Computed values

Crystal, Space group, System, Theory, Remark, Result
"(100)-oriented Si0.5Ge0.5 with a bare surface (tilted dimers, p(2×2) superstructure)", -, "C atom (bonded to 3 H and Si; one of 3 alike) of intact adsorbed SiMe3(NMe2), adsorbate coverage of 0.82 per nm²", HSE06 ΔSCF on r²SCAN+rVV10 geometries, not checked against measurements; one random arrangement of the alloy, EB(C 1s) − EB(C 1s of C bonded to 3 H and one Si in SiMe3(NMe2) gas) -0.09 eV
"P42/nmc tetragonal Hf0.25Zr0.75O2, La on 12.5% of cation sites, compensating O vacancies on 3.12% of O sites", -, "zero external stress, random alloy modelled by one Zr21Hf7La4O62 SQS", HSE06, "not checked against measurements; the tetragonal cell is distorted, and is tetragonal only on average", calculated electronic band gap (counting any defect levels) 5.50 eV
"third transition state in the aqueous cleavage of the Si-O bond of SiF-O at a corner of the prism Si6O9, on the edge between its two triangles, whose other corners bear H (a cluster model of SiO2) by acid hydrolysis with H3O⁺", -, "3 further explicit waters, etchant at 1 mol/L, associative path; at this point: H transfer", B3LYP-D4/C-PCM, -, length of the Si–O bond to the leaving group 1.815 angstrom; imaginary frequency (absolute value) 375 cm⁻¹
the aqueous oxidation of the Ge-Ge bond of GeH(GeH3)(OH)-GeH3 (a cluster model of germanium) by H2O2 with HCl, -, "3 further explicit waters, etchant at 1 mol/L, its parts already together, multistep oxidation", r²SCAN-D4/SMD//B3LYP-D4, "this method missed its lab check; no saddle was found, so a constrained structure stands in for it", Gibbs free energy of the first transition state (Ge-O bond formation) relative to the separated reactants at 25 °C 24.5 kJ/mol
Si dangling bond (backed by three Si) with added Br near the interface of SiO2 on Si0.75Ge0.25(001) strained to Si, -, "z = 0.8 Å into Si0.75Ge0.25, with z = 0 at interface 2", HISS, one site in one model; shallow levels aren't counted; a lower structure may be missing, "q (E_VBM ≤ EF ≤ E_CBM, Si0.75Ge0.25) 0.00 e"
3C-gallium phosphide, -, "B(i), at the lowest point of the migration energy curve", r2SCAN, a rival form or path lies close; not checked against measurements, "lowest eigenvalue of the elastic dipole tensor in charge state -1, with the Fermi level at the VBM (positive for lattice expansion) -2.2 eV; elastic dipole P_mid (intermediate eigenvalue, positive for outward expansion of the crystal), charge -1, EF = VBM 1.5 eV; elastic dipole tensor, max. principal value (q = -1, EF at VBM, > 0 for expansion) 18.4 eV"
bilayer of one GaSe-type InS layer on one polar α-In2Se3-type Ga2Se3 layer, -, "(1×1)/(1×1) supercell, polar-layer lattice strained to fit, out-of-plane dipole of the polar layer away from the GaSe-type InS on its sixfold side", r²SCAN+rVV10, not checked against measurements, calculated electronic band gap 1.26 eV
NH3 adsorbed on Mo(110) precovered with 1.1 PhMe per nm², -, simulation cell of 1.75 nm² in the surface plane, rev-vdW-DF2, -, shortest adsorbate-to-substrate N–Mo bond distance 2.31 angstrom; d_N–H of the adsorbed species 1.03 angstrom
reaction RhCl(CO)2* → Rh(CO)2* + Cl* on Si-terminated MnP-type RhSi(011) (axes b < a < c) precovered with 7.6 Cl per nm², -, simulation cell of 1.58 nm² in the surface plane, harmonic transition-state theory on RPBE//rev-vdW-DF2, "the layer rearranges into a higher form than its reference, and a lower one may exist; any barrier to entering the layer is left out; may be too fast, as any rise to the separated fragments isn't counted", "common logarithm of the reaction probability per surface collision from the gas phase at 300 °C, layer blocking not included -12.4"
"In-Ga-Zn oxide (amorphous, 1:2:1 metal atomic ratio)", -, "Ga atom (with a share of the trapped electrons; neighbours O at 1.91, 1.92 and 1.95 Å; nearest metal In at 2.67 Å; 1.71 Å from the defect) at an O vacancy with one H 3.5 Å away (charge -1; as H on metal; the missing O was bonded to 1 In and 2 Ga; the metals nearest to the vacant site are In at 1.5 Å, Ga at 1.7 Å, In at 2.6 Å, Ga at 2.9 Å and Ga at 3.2 Å)", r²SCAN ΔSCF, "not checked against measurements; a learned potential made the glass; metals trap two of the electrons, and in HSE06 such forms are almost never as stable as charge +1; without the cell's charged background, about 0.2 eV higher per unit of positive charge", "EB(Ga 2p) − ⟨EB(Ga 2p, defect-free film)⟩ -0.74 eV"
quartz (silica), P3_221, "F(O)–Zr(Si) center, lowest-energy configuration for each charge state", HSE06, not checked against measurements, "change in defect formation energy at -1.5% volumetric strain under hydrostatic deformation, charge state +1, Fermi level at the VBM 29 meV; change in defect formation energy at +1.5% volumetric strain under hydrostatic deformation, charge state +1, Fermi level at the VBM -20 meV; formation energy at -2% (001) biaxial strain relative to the unstrained crystal, charge state +1, Fermi level at the valence band maximum 80 meV; formation energy at +2% (001) biaxial strain relative to the unstrained crystal, charge state +1, Fermi level at the valence band maximum -23 meV; strain-induced shift in formation energy for the lowest-energy defect orientation, uniaxial stress along [100], -1% strain, q = +1, EF = E_VBM -31 meV; strain-induced shift in formation energy for the lowest-energy defect orientation, uniaxial stress along [100], +1% strain, q = +1, EF = E_VBM -50 meV"
a-Ga-Zn-O (cation ratio Ga:Zn = 5:1), -, "O atom (bonded to 3 Ga at 1.85 to 1.91 Å) (the higher in coupling of 2 such), no defects, quench #5", r²SCAN with semicore states, such values missed their lab check; a learned potential made the glass, NQCC C_Q for ¹⁷O 6.33 MHz
a-In-Zn-O (cation ratio In:Zn = 2:1), -, "O atom (bonded to 2 In and 2 Zn; 3.15 Å from the defect) at interstitial H (charge -1; as H on metal; nearest metals In at 1.8 Å, In at 1.9 Å, Zn at 2.9 Å, In at 3.0 Å and In at 3.2 Å)", r2SCAN, "not checked against measurements; a learned potential made the glass; usually not the lowest form at this charge; without the cell's charged background, about 0.2 eV higher per unit of positive charge; with the core hole its sign may differ", initial-state O 1s binding energy relative to the average for oxygen in the defect-free film 0.36 eV; initial-state O 1s core-level binding energy shift relative to the same atom in the defect-free structure 0.13 eV
rutile (titanium dioxide), -, "F(O)–Mg(Ti) center, charge 0, spin 1/2, about C1 symmetry, nucleus: Mg with 1 F at 2.01 Å and 5 O at 2.02 to 2.06 Å, part of the defect, 2.06 Å from the atom with the most spin", HSE06, this charge is never the stable one, CQ(²⁵Mg) 4.26 MHz; quadrupolar asymmetry parameter ηQ 0.06; spin-up minus spin-down electron count in the atom's Voronoi cell -0.003 electrons; s contribution to the site's PAW-sphere spin magnetisation -0.001 electrons; site-projected net spin of p character (PAW sphere) -0.001 electrons
cubic yttrium oxide, -, "N(O)–H(i) center, charge 0, C1 symmetry, local vibrational mode: the 2nd highest of 3, a bend or wag of H across its bond to N", r2SCAN, -, ω_harm 898 cm⁻¹; localised-mode wavenumber in the harmonic approximation for ¹⁵N rather than ¹⁴N on the defect's N site 898 cm⁻¹
underdense amorphous InGaZnO4 of density 5.53 g/cm³, -, "O atom (neighbours Zn at 1.93 Å (which has 5 O), Zn at 1.95 Å (5 O), Ga at 1.98 Å (5 O), Zn at 2.36 Å (5 O)), melt-quench model no. 5, without defects, 1 eV smearing, energy calibration from the experimental ZnO peak position", r²SCAN with a full core hole, not checked against measurements; a learned potential made the glass, "O K-edge XANES peak height (absolute cross section, peak 1 of 3) 1.05 Mb; σ_peak (O K-edge, 2nd of 3 peaks) 0.66 Mb; O K-edge XANES intensity at the top of peak 3 of 3 (as a cross section) 0.74 Mb"
cyclo[CH2CH2CH2CH2CH2CH2CHCH] adsorbed on Rh(100), -, -, optB88-vdW//rev-vdW-DF2, the same calculation in rev-vdW-DF2 missed its lab check, "adsorption energy, with more negative values meaning stronger binding -1.83 eV; ΔE_form (ref. CH4(g) and H2(g)) 5.00 eV"
Mg diffusion in bulk fcc Cu, -, -, RPBE, the same calculation in r2SCAN missed its lab check, "vacancy-mediated migration barrier of substitutional Mg on Cu sites, as an Mg–vacancy pair 0.66 eV"
zinc-blende GaAs, F-43m, "interstitial Ni, in its lowest form at each charge", r2SCAN, -, "lowest eigenvalue of the elastic dipole tensor in charge state +1, with the Fermi level at the VBM (positive for lattice expansion) 1.0 eV; elastic dipole P_mid (intermediate eigenvalue, positive for outward expansion of the crystal), charge +1, EF = VBM 4.0 eV; elastic dipole tensor, max. principal value (q = +1, EF at VBM, > 0 for expansion) 4.0 eV"
missing oxygen atom in amorphous In-Zn oxide with an In-to-Zn atomic ratio of 1:1, -, -, DD-PBE0 + transition-state theory with r²SCAN prefactors, a learned potential made the glass; not checked against measurements, "inter-sample standard deviation of the diffusivity activation energy, charge state +2, between 100 and 400 °C 0.15 eV"
"short-circuited metal-insulator-metal stack (metal: Pt(111), insulator: wurtzite Al0.67Sc0.33N(0001))", -, "8 cation planes thick, ordered alloy with zigzag chains of the rarer cation, fcc Pt strained to fit the film, abrupt single-domain model, polarized from bottom to top, with one added H atom in the bottom electrode, one per 55 Å², neutral cell, planes counted from the interface that the polarization points away from", r²SCAN+rVV10, not checked against measurements, cation ⟨q_Bader⟩ in cation layer 1 2.23 e; cation ⟨q_Bader⟩ in cation layer 2 2.23 e; cation ⟨q_Bader⟩ in cation layer 3 2.23 e; cation ⟨q_Bader⟩ in cation layer 4 2.23 e; cation ⟨q_Bader⟩ in cation layer 5 2.23 e; cation ⟨q_Bader⟩ in cation layer 6 2.23 e
amorphous In-Ga-Zn oxide (In:Ga:Zn = 1:1:4), -, "O atom (bonded to 1 Ga and 2 Zn; to 1 Ga and 3 Zn without the defect; 1.75 Å from the defect) at interstitial H (charge +1; as a hydroxyl; nearest metals Zn at 2.3 Å, Ga at 2.4 Å, Zn at 2.5 Å, Ga at 2.6 Å and Zn at 3.1 Å)", LAK on r²SCAN geometries, such values missed their lab check; a learned potential made the glass; includes a lasting rearrangement of the glass, NQCC C_Q for ¹⁷O 3.60 MHz
Fe adsorbed on free-standing single-layer h-BN, -, -, dielectric-dependent range-separated hybrid r²SCAN, -, most stable charge state for EF at midgap 0.00 e; most positive thermodynamically stable charge 1 e; lowest stable charge state -1 e
Si, Fd-3m, "Pd on Si's site at the 30° Shockley partial, Burgers vector 1/6⟨112⟩, line along ⟨110⟩, glide plane (111), core structure: glide set, with its core atoms paired along the line, one defect per 15.4 Å of line", dielectric-dependent r²SCAN hybrid on r²SCAN geometries, the same calculation in r2SCAN missed its lab check, "dislocation binding energy of the defect with charge 0, positive if attractive 1.26 eV"
Ta4N3, I4/mmm, "Li migration by the interstitial mechanism, vacancy-ordered rock-salt structure", r2SCAN, -, lithium Bader net charge in the minimum-energy state 0.71 e; local magnetic moment on Li in the most stable configuration 0 Bohr magnetons; relaxation volume in the lowest-energy state 6.9 Å^3; nearest lithium-tantalum separation in the lowest-energy state 2.22 angstrom
"(OH + H)/AlN(10-10) at full coverage (one OH atop each surface Al, one H atop each surface N)", -, "band of the Hf-Cl stretch of Cl bonded to Hf (2 modes per cell) at the reacting site after the step O-H* + HfCl4 → O-HfCl3* + HCl, lateral cell size 0.9 nm²", HSE06-D3(BJ), the product may have lower forms, average length of the stretching bonds 2.370 angstrom
H at an O vacancy near the interface of Al-doped HfO2/SiO2 on Si(001), -, "0.5 Å into the amorphous SiO2 from interface 2, the first interface of SiO2 with HfO2", HSE06, one site in one model; one charge is only metastable; the passivant doesn't stay bonded at the defect; this method missed its lab check, thermodynamic charge-state transition energy (0/-1) from the top of the silicon valence band -0.61 eV
monoclinic Al3N4Y, Cm, "K(Y), ordered compound, μi set to the pure elements", r²SCAN with HSE06 band edges, not checked against measurements, defect formation energy with EF halfway between the VBM and CBM 7.51 eV; stable charge state q at midgap EF -1 e
near-interfacial V_O (N added) in Si4O5N2/Si(001), -, "a-Si4O5N2 side of interface 1, d = 0.3 Å", HSE06, one site in one model, "spin-only total magnetic moment of the supercell, charge state +1 0.00 Bohr magnetons; d_min of the N atom (bond to Si, q = +1) 1.744 angstrom; net atomic charge on the N atom from IAO population analysis, charge state +1 -1.03 e"
reaction Ni(EtCp)2* → Ni(cyclo[C(CHCH3)CHCHCHCH])(EtCp)* + H* on Ni/Si-terminated NiSi(111) precovered with 3.9 CH3 per nm², -, simulation cell of 1.54 nm² in the surface plane, harmonic transition-state theory on RPBE//rev-vdW-DF2, "any barrier to entering the layer is left out; may be too fast, as any rise to the separated fragments isn't counted", "common logarithm of the reaction probability per surface collision from the gas phase at 300 °C, layer blocking not included -17.1"
gaseous W(CO)5(PMe3), -, name: pentacarbonyl(trimethylphosphine)tungsten, binary-encounter-Bethe (BEB) theory on G0W0 levels//ωB97X-D3(BJ), not checked against measurements, total electron-impact ionization cross section Q_ion(8 eV) 0.299 Å²; total electron-impact ionization cross section Q_ion(10 eV) 1.62 Å²; total electron-impact ionization cross section Q_ion(12 eV) 3.04 Å²; total electron-impact ionization cross section Q_ion(15 eV) 5.50 Å²; total electron-impact ionization cross section Q_ion(20 eV) 12.7 Å²; total electron-impact ionization cross section Q_ion(30 eV) 23.5 Å²
gaseous Ru(CH3)2F3, -, -, PBE0-D3(BJ)//ωB97X-D3(BJ), -, energy of the S = 1/2 state relative to the S = 3/2 state 33.6 kJ/mol